According to rev-vdW-DF2 on r2SCAN+rVV10 geometries, one H2O molecule in vitreous Ta2O5 (most favorable site in one cell, center to nearest glass atom 1.84 Å before insertion, shortest contact after insertion 1.55 Å for H–O) (remark: not checked against measurements; a learned potential made the glass; bonds of the glass change; for the intact gas, which may also react with the glass) has an incorporation energy relative to the isolated gas species (negative if bound) of -0.99 eV. According to DFT (r2SCAN), Al migration by the vacancy mechanism in TiB2 (P6/mmm) (on Ti's site, paired with a vacancy of Ti) (remark: not checked against measurements; may not be converged with the cell's size) has a solute–vacancy binding enthalpy at 0 K (positive when the pair is bound) of 0.06 eV. At the DFT (r2SCAN) level, an In atom (bonded to 6 O; 3.86 Å from the defect) at an O vacancy holding two H (charge +2; as one H on metal and a hydroxyl; the missing O was bonded to 1 In, 1 Ga and 2 Zn; nearest metals Ga at 1.9 Å, Zn at 2.0 Å, Zn at 2.2 Å, In at 3.1 Å and Ga at 3.5 Å) in amorphous mixed oxide of indium, gallium and zinc in the atomic proportions 1:3:6 (remark: such values missed their lab check, which had only other elements; a learned potential made the glass; the sign means little, as η is near 1) shows a C_Q (e²qQ/h) of ¹¹⁵In of -169 MHz and an EFG tensor asymmetry of 0.93. According to DFT (PBEsol), the band of the bend of SiH bonded to three Si (4 modes per cell) at the reacting site before the step SiH3Cl(g) → SiH3* + Cl* (at two bonded surface atoms (bare Si and bare Si)) on Si(110) with adsorbed H covering the rest of the surface (cell area 1.3 nm²) (remark: not checked against measurements; rough, from few k-points) has an IR intensity per cell summed over both in-plane directions of 1100 km/mol. At the ωB97M-V//ωB97X-D3(BJ) level, the gas-phase dissociative electron attachment e⁻ + PHCl → PH⁻ + Cl (remark: not checked against measurements) shows a thermochemical onset at 0 K of 2.39 eV. At the r2SCAN + T-matrix and Boltzmann transport level, a substitutional H impurity at the O site in alpha-aluminium oxide (charge state -1, off-site H (interstitial–vacancy-like), free-carrier scattering neglected, defect concentration 1×10²⁰ cm⁻³) (remark: this method missed its lab check on dopants that give free carriers) shows a mode-averaged phonon scattering rate at 2 THz due solely to defect-induced mass disorder of 0.020 ns⁻¹, a mode-averaged phonon scattering rate at 3 THz due solely to defect-induced mass disorder of 0.095 ns⁻¹, a mode-averaged phonon scattering rate at 4 THz due solely to defect-induced mass disorder of 0.28 ns⁻¹, a mode-averaged phonon scattering rate at 6 THz due solely to defect-induced mass disorder of 1.2 ns⁻¹, a mode-averaged phonon scattering rate at 8 THz due solely to defect-induced mass disorder of 2.5 ns⁻¹ and a mode-averaged phonon scattering rate at 12 THz due solely to defect-induced mass disorder of 12 ns⁻¹. At the PBE0-D3(BJ)//ωB97X-D3(BJ) level, gaseous c-C4H2F4 (name: 3,3,4,4-tetrafluorocyclobutene) (remark: this method's mean absolute error is over its lab check's limit) shows an AEA of 0.12 eV. At the harmonic transition-state theory on rev-vdW-DF2 level, the reaction cyclo[CH(SiI)CHCHCHCH]* → (Cp)* + SiI* on Sc/Si-terminated ScSi(010) (axes c < a < b) (remark: this method missed its lab check on barriers; the path may rise further; a lower path, on which other bonds change too, may exist; the barrier may be far too high, as the path may not begin at the reactant's lowest pose; only an estimate, as no saddle converged) shows a log10 of the forward rate coefficient in s⁻¹ at 200 °C of 4.3, a log10 of the forward rate coefficient in s⁻¹ at 300 °C of 5.6 and a log10 of the forward rate coefficient in s⁻¹ at 400 °C of 6.5. According to DFT (PBEsol), TaSn2 (No. 70) (relaxed using the r2SCAN functional, a the shortest axis and c the longest) has a specific Sharvin conductance, (111) plane of 0.421 ×10¹⁵ S/m². At the RPBE//rev-vdW-DF2 level, the H-transfer step from adsorbed CCCHCHCHO to the Cu(111) surface, CCCHCHCHO* → CCCHCCHO* + H* shows a forward activation barrier from the adsorbed reactant of 1.41 eV. At the r2SCAN+rVV10 level, the band of the Si-O stretch of OH bonded to Si (mixed with the motion of the slab's own bonds; the higher in wavenumber of 2 such; one mode per cell) at the reacting site before the step O-H* + SiH2I2 → O-SiH2I* + HI on a-SiO2 with 4.1 surface OH sites per nm² (cell area 1.5 nm²) (remark: not checked against measurements; one small patch, and a learned potential made the glass) shows an IR intensity per cell with the field normal to the surface of 59 km/mol. According to rev-vdW-DF2, SiCl2CH2CHCH2* → CH2CHCH2* + SiCl2* over the Si-terminated (011) facet of RhSi (MnP-type structure, b < a < c) (remark: not checked against measurements) has a ΔE_r (each adsorbed species calculated separately) of -0.11 eV. At the DFT (r2SCAN) level, an O atom (bonded to 2 Ga and 1 Zn; 2.93 Å from the defect) at an O vacancy holding two H (charge 0; as two H on metals; the missing O was bonded to 3 Ga; nearest metals Ga at 1.8 Å, Ga at 2.0 Å, Ga at 2.4 Å, Ga at 2.8 Å and Zn at 3.2 Å) in amorphous mixed oxide of indium, gallium and zinc in the atomic proportions 1:4:1 (remark: not checked against measurements; a learned potential made the glass; with the core hole its sign may differ) shows an O 1s XPS binding energy shift (initial-state approximation) referenced to the mean of all O sites in the defect-free film of 0.09 eV and a defect-induced initial-state shift in the O 1s binding energy of the same atom of -0.08 eV. At the RPBE ΔSCF on r2SCAN+rVV10 geometries level, a C atom (in C8H13Pt; bonded to 3 H and C) of the adsorbed product of the step Pt(MeCp)Me3 → Pt(MeCp)Me2* + Me* on adsorbate-free Ir (111) facet (coverage 0.98 × 10¹⁴ cm⁻²) (remark: not checked against measurements; the product may have lower forms) shows a core-level C 1s binding-energy shift (relative to C bonded to 3 H and C in gaseous Pt(MeCp)Me3, after adding the adsorbate-free surface's work function) of -0.99 eV. At the r2SCAN + SOC level, NiB (Cmcm) (remark: not checked against measurements) shows a specific Sharvin conductance, (111) plane of 0.667 ×10¹⁵ S/m² and an orientation-averaged ballistic conductance per unit area of 0.684 ×10¹⁵ S/m². At the r2SCAN + Kubo-Greenwood on PBEsol geometries level, OsAl in amorphous form (melt-quenched, static structure) (remark: this method missed its lab check on glasses; a learned potential made the glass) shows a ρ_res of 237 μΩ-cm. At the r2SCAN+rVV10 level, a surface O atom (bonded to Hf, and to Si of the adsorbate; accepting an H bond from O; level with the adsorbate-free surface's top heavy atom) beside the adsorbed product of the step O-H* + SiMe2(NMe2)2 → O-SiMe2(NMe2)* + HNMe2 on hydroxylated m-HfO2(-111) slab with 2.3 singly coordinated and 2.3 bridge-bonded OH groups per nm² of surface (coverage 0.76 × 10¹⁴ cm⁻²) (remark: the product may have lower forms) shows an O–Hf bond length of 2.04 angstrom, a d(O–Si_ads) of 1.62 angstrom and a H···acceptor distance of the hydrogen bond accepted from O of 2.09 angstrom. According to DFT (r2SCAN), tin impurity at the CSL Σ3 (112)[1-10] symmetric tilt boundary in face-centred cubic rhodium (solute concentration at the boundary of 1 atom/0.71 nm²) (remark: only its sign was checked against measurements) has a change in Griffith work of interfacial separation per solute atom (Rice-Wang, negative if embrittling), solute kept at the site where cleavage finds it of -0.62 eV and an areal change in separation energy caused by the solute, with no solute rearrangement to other sites on the fracture surface of -0.14 J m-2. At the rev-vdW-DF2 level, subsurface interstitial N under the Ni/Si-terminated NiSi(111) surface (axes b < a < c, the most weakly bound atom of an adsorbed layer of 10.4 N atoms/nm² (8 per cell), with the others left on the surface, most stable site up to 2.15 Å deep) (remark: a whole plane shifted sideways, so it may depend on the slab's size; metastable, as a structure with a displaced host atom lies lower) shows a largest N-induced displacement of a host atom (all N atoms in the cell combined) of 1.25 angstrom and a lattice distortion energy of the host per cell, induced by all N atoms together of 6.54 eV. According to DFT (r2SCAN), an O atom (bonded to 3 In and 1 Ga; 3.68 Å from the defect) at an O vacancy (charge 0; the missing O was bonded to 3 Ga; nearest metals Ga at 1.5 Å, Ga at 1.7 Å, Ga at 2.5 Å, In at 3.0 Å and Ga at 3.3 Å) in amorphous ternary oxide containing indium and gallium in a mole ratio of 1 to 1 (remark: not checked against measurements; a learned potential made the glass; with the core hole its sign may differ) has an O 1s XPS binding energy shift (initial-state approximation) referenced to the mean of all O sites in the defect-free film of 0.56 eV and a defect-induced initial-state shift in the O 1s binding energy of the same atom of -0.08 eV. According to HSE06 on r2SCAN geometries, a Ga atom (neighbours O at 1.81, 1.87, 1.97 and 2.17 Å; nearest metal Ga at 2.98 Å; 1.86 Å from the defect) at an O vacancy (charge +1; the missing O was bonded to 3 Ga; nearest metals Ga at 1.7 Å, Ga at 1.9 Å, Ga at 2.5 Å, Ga at 3.0 Å and Ga at 3.5 Å) in amorphous-phase Ga2O3 (remark: not checked against measurements; a learned potential made the glass; this method's Ga and In couplings were 30 to 70% too small in two measured radicals; the isotropic part lacks core polarization; this form is never the stable one in HSE06) has an isotropic average Tr(A)/3 of the ⁶⁹Ga hyperfine tensor of 627 MHz, a smallest-magnitude principal value of the ⁶⁹Ga hyperfine tensor of 582 MHz, a gallium-69 principal hyperfine parameter A of intermediate magnitude of 586 MHz and a ⁶⁹Ga hyperfine principal value (largest in magnitude) of 713 MHz. At the r2SCAN+rVV10 level, an inhibitor layer of acetic acid (bound by AcOH → C2H3O* + O* + ½ H2) on bare (110) face of molybdenum (grafting density 0.7 molecules/nm², 1.54 nm² simulation cell) (remark: the first product reacted further) shows an average C-Mo bond length to the surface of 2.26 angstrom, an average O-Mo bond length to the surface of 2.22 angstrom, a mean Bader charge of the largest adsorbed fragment of a molecule of -1.17 e and a dipole moment change per cell with respect to the uninhibited surface (positive end outward = positive) of 0.22 e Å. According to hybrid DFT (HSE06), O-deficient site (V_O) with 2 H added, close to the a-Al2O3/a-In3GaZn2O8 interface (0.4 Å deep in a-Al2O3, measured from interface 2) (remark: one site in one model; a nearby site is lower; a lower state of another sort isn't counted; includes a wider rearrangement of the stack; a lower structure may be missing; the passivant doesn't stay bonded at the defect; the defect moves or rebonds away from this site; its depth differs with its charge; not checked against measurements) has a reaction energy of passivation with H2 as the atomic reservoir, E_F at midgap of amorphous In3GaZn2O8 (negative if exothermic) of -2.16 eV. According to DFT (r2SCAN), W on Si's site in TiSi2 (Cmcm) (the 4c Si site whose nearest neighbor is Si at 2.51 Å) (remark: not checked against measurements) has a defect formation energy relative to the lowest-energy W site at the Ti-rich limit where a native defect becomes spontaneous of 0.51 eV, a defect formation energy relative to the lowest-energy W site at the Si-rich limit where a native defect becomes spontaneous of 3.92 eV and an E_f − E_f,min for W sites at mid-range chemical potentials of 2.10 eV. According to LAK + Boltzmann transport with a constant mean free path, Pt5Al3 (No. 55) (crystal structure from r2SCAN, cell edges c, a, b in order of increasing length) (remark: the same calculation in r2SCAN missed its lab check) has a single-band carrier concentration at 295 K from the absolute value of the mean R_H of 1.11 ×10²² cm⁻³ and a Hall mobility at 295 K normalized to a 1 nm mean free path of 2.83 cm2/V·s. According to hybrid DFT (HSE06), the complex formed by a Si vacancy and the O interstitial in β-trisilicon tetranitride (No. 176) (charge +3, spin 1/2, about C1 symmetry, nucleus: Si with 4 N at 1.71 to 1.89 Å, 2.91 Å from the atom with the most spin) (remark: the isotropic part lacks core polarization) has a ²⁹Si isotropic hyperfine coupling constant of -9.43 MHz and an anisotropic ²⁹Si hyperfine constant b (A∥ = a + 2b) of -2.19 MHz. At the LAK on r2SCAN geometries level, an H atom (neighbours Ga at 1.56 Å (which has 3 O), Ga at 1.91 Å (3 O); nearest O at 2.48 and 2.50 Å; H at 2.08 Å) at an O vacancy holding two H (charge 0; as two H on metals; the missing O was bonded to 2 In and 2 Ga; nearest metals Ga at 1.7 Å, Ga at 2.2 Å, In at 2.4 Å, In at 2.4 Å and Zn at 3.6 Å) in amorphous mixed oxide of indium, gallium and zinc in the atomic proportions 4:2:3 (remark: such values missed their lab check, which had only other elements; a learned potential made the glass) shows a ²H quadrupolar coupling constant (C_Q) of 0.087 MHz and an EFG tensor asymmetry of 0.19. At the PBE0-D3(BJ)/SMD//B3LYP-D4 with 12 explicit outer waters level, Al(HO2)2(H2O)4+ + HO2- = Al(HO2)3(H2O)3 + H2O (aqueous) (ligand, in any protonation state: peroxide) (remark: the same calculation in ωB97M-V/SMD missed its lab check; the method's mean absolute error on like measurements is 2.2 log units) shows a log K for binding at 25 °C of 4.0. At the r2SCAN+rVV10 level, rutile TiO2 with 3 Ti replaced by Ce in a supercell of 8 formula units (one special quasirandom structure, stress-free, space group C2) (remark: not checked against measurements) shows an average bond length at the Ti sites of 1.932 angstrom, a shortest bond distance involving titanium of 1.807 angstrom, a Ti effective coordination number of 5.1, a maximum Ti displacement from the ideal position of 0.42 angstrom, an average bond length at the Ce sites of 2.226 angstrom and a shortest bond distance involving cerium of 2.150 angstrom. According to CCSD(T)//ωB97X-D3(BJ), gaseous LuI2 (name: lutetium diiodide) (remark: not checked against measurements) has a vertical ionization energy of 6.78 eV, an AIE of 6.77 eV and an AEA of 2.01 eV. According to HSE06 ΔSCF on r2SCAN geometries, a hydroxyl's O at interstitial H (charge +1) in low-density a-InGaZnO4 model with ρ = 5.24 g·cm⁻³ (remark: a learned potential made the glass; without the cell's charged background, about 0.2 eV higher per unit of positive charge; some sites aren't minima in HSE06; some sites include a lasting rearrangement of the glass) has an average O 1s BE shift for the 3 sites with 1 In and 1 Ga nearest neighbors (vs. the O mean in the defect-free film) of 1.68 eV, an O 1s BE shift vs. the defect-free film's O mean (average of the 3 sites with 1 In, 1 Ga, and 1 Zn nearest neighbors) of 2.05 eV and an average O 1s BE shift for the 3 sites with 1 In and 2 Zn nearest neighbors (vs. the O mean in the defect-free film) of 2.12 eV. According to DFT-LDA, a (110) superlattice of rutile TiO2 and SiO2 (1 and 3 cation planes in turn, stress-free, space group Pmc21, the ideal rutile cell's axes a ≤ b) (remark: the same calculation in PBEsol on the r2SCAN+rVV10 structure missed its lab check) has an optical dielectric constant ε_opt (E ∥ a) of 4.33, an electronic dielectric constant ε_∞ along b of 4.33 and an optical dielectric constant along the c axis of 4.88.